Calculated properties

- a-InGaZnO<sub>4</sub> surface at a coverage of 6.9 OH/nm², band of the bend of OH bonded to Ga (mixed with the bend of OH bonded to two Zn; the higher in wavenumber of 2 such; one mode per cell) at the reacting site after the step O-H* + AlMe3 → O-AlMe2* + CH4, 1.2 nm² surface cell: r²SCAN+rVV10 (remark: not checked against measurements; one small patch, and a learned potential made the glass; the product may have lower forms) infrared intensity I<sub>⊥</sub> (per cell, field perpendicular to the surface plane) 2.8 km/mol
- amorphous In-Ga-Zn oxide (In:Ga:Zn = 4:1:1), O atom (bonded to 1 In, 1 Ga and 1 Zn; 3.32 Å from the defect) at an O vacancy holding one H (charge +1; as H on metal; the missing O was bonded to 2 In and 1 Ga; nearest metals Ga at 1.7 Å, In at 2.4 Å, In at 2.6 Å, In at 3.3 Å and In at 3.6 Å): r2SCAN (remark: such values missed their lab check; a learned potential made the glass) ¹⁷O QCC (C_Q) 4.95 MHz, electric field gradient asymmetry parameter 0.38
- Mo(110) without adsorbates, one impact of a neutral 50 eV Ar atom, target at 0 K, bombarded at normal incidence, line of incidence 1.56 and 1.68 Å from two Mo atoms in the top surface plane, depth zero at the highest host atom, negative on the vacuum side: r²SCAN molecular dynamics (remark: one trajectory, not a mean) kinetic energy carried by the projectile 134 fs into the trajectory 6.62 eV
- CoH(PF<sub>3</sub>)<sub>4</sub> adsorbed on the PF<sub>3</sub>-precovered (2.6 nm⁻²), Co/Si-terminated CoSi(100) surface, supercell area of 1.56 nm²: RPBE//rev-vdW-DF2 (remark: the same calculation in rev-vdW-DF2 missed its lab check on clean surfaces) adsorption energy (negative values indicate binding) 0.51 eV, adsorption energy penalty vs. the clean surface (positive = weaker binding) -0.07 eV
- the reaction Ir(CH2CHCH2)(CO)3* + O* → Ir(CH2CHCH)(CO)3* + OH* on Ir(211) precovered with 7.7 O per nm², 1.82 nm² cell: r²SCAN+rVV10//rev-vdW-DF2 (remark: the same calculation in rev-vdW-DF2 missed its lab check on clean surfaces' barriers; only an estimate, as no saddle converged; the clean surface's cell may differ in width) ΔE<sub>TS</sub> relative to the clean surface (gas-phase reference for both) 2.06 eV
- platinum dialuminide (No. 225), Bi impurity, Δμ<sub>i</sub> ≤ 0 and vacancy E<sub>f</sub> ≥ 0 as the only bounds on the rich limits, no limits from other compounds: PBEsol on r²SCAN geometries (remark: the same calculation in r2SCAN missed its lab check) Q (V_Al mechanism, equilibrium, Pt-rich, from the most stable site) 1.67 eV, activation energy for Al-vacancy-mediated diffusion at equilibrium under Al-rich conditions, referenced to the most stable site 4.22 eV
- MoO<sub>2</sub>(OH)-NHMoO<sub>2</sub>OH + HF reaction in water (Mo–N cleavage, cluster model of an oxidized Mo nitride surface), 3 additional explicit waters, etchant concentration 1 mol/L, via initial coordination of the entering group to the metal: LC-ωPBE-D3(BJ)/SMD//B3LYP-D4 (remark: this method missed its lab check; the change with temperature is unreliable; the metal has fewer neighbors than in many solids, so may react far more easily than its film; the metal may hold too few waters; ωB97M-V's barriers on metals are below measured ones; forms with a further bridge, which can be much lower, were left out) log10 of the pseudo-first-order Eyring rate constant per bond in s⁻¹ at 80 °C and 1 mol/L etchant 9.3
- fluorinated monoclinic HfO2(-111), with 18.3 F per nm², reaction Hf(acnac)* + 3 F* → Hf vacancy + HfF3(acnac)(g) (acnac = 4-iminopent-2-en-2-olate) at a top Hf atom (originally bonded to 6 F; already out on the surface, 6.3 Å from its lattice site), in a rebuilt form of the surface, 1.31 nm² cell: HSE06-D3(BJ)//r²SCAN+rVV10 (remark: not checked against measurements; the surface has many rebuilt forms, and lower ones may exist; the surface is metastable, as it has a lower form) etch product desorption energy 3.01 eV
- V_O defect in amorphous In-Si oxide, In/Si = 5/1, average over sites: HSE06 (remark: a learned potential made the glass; not checked against measurements; the RPA puts such levels lower in energy; leaves out sites that trap nothing, so probably too deep for the whole film; some of its traps are shallow in r2SCAN, and may ionise in a larger cell) (2+/0) charge transition level below the CBM -0.56 eV, (+2/0) charge transition level below the conduction band minimum, after any downhill hop in each charge state -0.75 eV, +2/0 transition level below the conduction band, with both charges kept at one site -0.41 eV
- the gas-phase abstraction Nb(CH3)3Cl2 + Cl → Nb(CH2)(CH3)2Cl2 + HCl: CCSD(T)//ωB97X-D3(BJ) (remark: the same calculation in ωB97M-V missed its lab check on activation energies; its basis overbinds saddles with such heavy atoms, so the barrier is probably too low) ΔH‡ (298 K, doublet path, vs. separated reactants) -14.5 kJ mol⁻¹
- the aqueous cleavage of the W-O bond of WO2(OH)-OWO2OH (a cluster model of WO3) by water, no further explicit waters, etchant at 1 mol/L, hydrolysis: LC-ωPBE-D3(BJ)/SMD//B3LYP-D4 (remark: this method missed its lab check; includes the metal's uptake of water; the metal may hold too few waters; forms with a further bridge, which can be much lower, were left out) relative Gibbs energy of the pre-reactive complex (25 °C, separated reactants as zero) 1.5 kJ mol⁻¹, Gibbs energy of activation Δ‡G from separated reactants (tungsten–oxygen bond cleavage, T = 25 °C) 27.8 kJ mol⁻¹, ΔG(separated reactants → product complex) at 25 °C 24.7 kJ mol⁻¹
- amorphous Ga-Zn-O with Ga:Zn = 1:5, Ga atom (bonded to 4 O; 3.59 Å from the defect) at interstitial H (charge -1; as a hydroxyl; nearest metals Ga at 2.3 Å, Zn at 2.6 Å, Zn at 2.7 Å, Ga at 2.7 Å and Ga at 3.4 Å): r2SCAN (remark: not checked against measurements; a learned potential made the glass; metals trap two of the electrons, and in HSE06 such forms are almost never as stable as charge +1; without the cell's charged background, about 0.2 eV higher per unit of positive charge; with the core hole its sign may differ) Ga 1s BE shift (initial state only) vs. mean Ga BE of the defect-free film 0.14 eV, initial-state gallium 1s core-electron binding energy minus that of the same atom without the defect 0.04 eV
- amorphous Ga-Zn-O with Ga:Zn = 5:1, Zn atom (bonded to 4 O; 3.71 Å from the defect) at an O vacancy holding one H (charge -1; as H on metal; the missing O was bonded to 3 Ga; nearest metals Ga at 1.9 Å, Ga at 2.0 Å, Ga at 2.5 Å, Ga at 2.9 Å and Zn at 3.0 Å): HSE06 on r²SCAN geometries (remark: such values missed their lab check; a learned potential made the glass; metals trap two of the electrons; includes a lasting rearrangement of the glass) ⁶⁷Zn quadrupolar coupling constant C_Q 27.5 MHz
- Cu diffusion in bulk Ru: r2SCAN (remark: this method missed its lab check) Q<sub>d</sub>, including any defect formation 4.74 eV
- aqueous cleavage of the Si-O bond of Si(CF<sub>3</sub>)(OH)<sub>2</sub>-OSiH<sub>3</sub> (a cluster model of a low-k film or a silane's monolayer) by water (helped by H<sub>3</sub>PO<sub>4</sub>), 3 additional explicit water molecules, 1 M etchant, associative mechanism: ωB97M-V/SMD//B3LYP-D4 (remark: this method missed its lab check) electronic energy of the reactant complex relative to the isolated reactants -54.6 kJ mol⁻¹, electronic energy of TS1 (Si–O bond formation) relative to the isolated reactants -38.4 kJ mol⁻¹, electronic energy of the first intermediate (adduct) relative to the separated reactants -40.2 kJ mol⁻¹, electronic energy ΔE of the second TS (transfer of 2 H) measured from the separated reactants -4.5 kJ mol⁻¹, relative electronic energy of the second intermediate (adduct, separated reactants set to zero) -31.5 kJ mol⁻¹, third-step (H transfer) transition-state electronic energy relative to the reactants at infinite separation -23.9 kJ mol⁻¹
- SiO<sub>2</sub>(101) (α-cristobalite, 4.9 single silanols/nm²), band of the antisymmetric C-H stretch of CH3 bonded to Si (6 modes per cell) at the reacting site before the step O-SiMe3* + HfCl4 → O-HfCl3* + SiMe3Cl (earlier: SiMe3(NMe2) binds at O-H and loses NMe2 as HNMe2), 1.6 nm² surface cell: rev-vdW-DF2 (remark: such values missed their lab check in r2SCAN+rVV10) harmonic vibrational frequency (intensity-weighted average) 3010 cm⁻¹
- bare (0001) face of beta-Si<sub>3</sub>N<sub>4</sub>, C atom (bonded to 3 H and Si; one of 3 alike) of intact adsorbed SiHMe3, θ = 0.67 nm⁻²: PBEsol ΔSCF on r²SCAN+rVV10 geometries (remark: its lab check passed, but had no case like this; the surface is metastable, as it has a lower form; at best metastable, as a reacted form is lower) C 1s binding energy (referenced to the vacuum level of the adsorbate-free surface, calibrated to one measured line) 290.11 eV
- V_Ge center in the near-interface region of SiO<sub>2</sub>-on-Si<sub>0.5</sub>Ge<sub>0.5</sub>(001) with Si<sub>0.5</sub>Ge<sub>0.5</sub> strained in plane to Si, 4.9 Å from interface 1 on the Si<sub>0.5</sub>Ge<sub>0.5</sub> side, at a site with 2 Ge and 2 Si nearest neighbours: r2SCAN (remark: one site in one model; shallow levels aren't counted; the defect moves or rebonds away from this site; its rebonding leaves an atom further out short of a bond) charge state with minimum formation energy at the Si<sub>0.5</sub>Ge<sub>0.5</sub> VBM -1 e, stable charge state at the CBM of Si<sub>0.5</sub>Ge<sub>0.5</sub> -2 e
- 2×2 adatom structure of clean Si(111), band of the antisymmetric Si-Cl stretch of Cl bonded to Si (one mode per cell) at the reacting site after the step SiH2Cl2(g) → SiHCl2* + H* (at an adatom and the nearest rest atom (bare Si and bare Si)), 1.5 nm² surface cell: r²SCAN+rVV10 (remark: the product may have lower forms) mean bond distance of the stretching bonds 2.053 Å, longitudinal interatomic force constant (Cartesian IFC) of the bond 14.8 eV/Å²
- OH-terminated α-Al<sub>2</sub>O<sub>3</sub>(0001) with 15.3 bridging OH nm⁻², band of the wag of CH2 bonded to two C (mixed with the bend of CH bonded to two C and Ru; C-C stretch of CH bonded to two C and Ru; one mode per cell) at the reacting site after the step O-H* + Ru(EtCp)2 → O-Ru(EtCp)* + EtCpH, 1.4 nm² surface cell: r²SCAN+rVV10 (remark: the product may have lower forms) band composition (share of the assigned motion) 32 %
- a-Al<sub>2</sub>O<sub>3</sub>/a-InGaZnO<sub>4</sub> stack, Zn atom (bonded to 4 O at 1.97 to 2.03 Å; 1.9 Å from the defect's centre; 4.1 Å into the amorphous InGaZnO4 from the interface) at an O vacancy (charge +2; 3.9 Å into the amorphous InGaZnO4 from the interface) in a stack: HSE06 ΔSCF (remark: atoms' shifts narrowly missed their lab check; one small model of the interface; includes a wider rearrangement of the stack; an unsure alignment) ΔE<sub>B</sub>(Zn 2p) relative to the same atom in the defect-free system 0.15 eV
- the reaction Rh(CH2CHCH2)3* → Rh(CH2CHCH2)2* + CH2CHCH2* on Rh(111) precovered with 3.8 I per nm², 1.57 nm² cell: rev-vdW-DF2 (remark: this method puts whole depositions too far uphill) ΔE<sub>rxn</sub> (species adsorbed separately) -1.92 eV
- antiferrodistortive strontium titanate, interstitial H next to an Al-on-Ti substitution (H<sub>i</sub>–Al<sub>Ti</sub>), charge +1, spin 1/2, about C1 symmetry, nucleus: H with 1 O at 0.97 Å and 2 Sr at 2.44 to 2.46 Å, part of the defect, 2.55 Å from the atom with the most spin: PBEsol on HSE06 geometries (remark: some of the distortion may be the host's own) A<sub>iso</sub>(¹H) 0.14 MHz, ¹H dipolar hyperfine coupling T (A∥ = a<sub>iso</sub> + 2T) 3.70 MHz, spin-up minus spin-down electron count in the atom's Voronoi cell -0.003 electrons
- baddeleyite (zirconia), interstitial H next to an Y-on-Zr substitution (H<sub>i</sub>–Y<sub>Zr</sub>), charge +1, spin 1/2, about C1 symmetry, nucleus: Zr with 7 O at 2.08 to 2.19 Å, 2.08 Å from the atom with the most spin: r²SCAN on HSE06 geometries (remark: a lower, rearranged state exists; the isotropic part lacks core polarization; in a test radical the isotropic part was over 25% off the all-electron value) ⁹¹Zr anisotropic hyperfine coupling constant b (A∥ = a + 2b) -0.72 MHz